First-principles data

Task: estimate the DFT-r2SCAN result for the (510) surface of Mn3Pd7 (C2/m).
Answer: adsorption energy of whole CH4 in r2SCAN -0.11 eV

Q: What does DFT-r2SCAN give for triclinic Tl3GeTe3 (01-1) (P-1)?
A: The adsorption energy of whole CH4 in r2SCAN is -0.07 eV.